Simulation summary

wurtzite zinc oxide, zinc-site copper complexed with oxygen-site fluorine ($\mathrm{Cu_{Zn}}$–$\mathrm{F_{O}}$), charge +1, spin 1/2, about Cs symmetry, nucleus: Zn with 4 O at 1.96 to 1.97 Å, 3.32 Å from the atom with the most spin, mean of 2 alike
functional: HSE06
remark: the isotropic part lacks core polarization
isotropic part of the zinc-67 hyperfine coupling: -1.29 MHz
Zn-67 anisotropic HFCC A$_{dip}$ (A∥ = A$_{iso}$ + 2A_dip): 0.24 MHz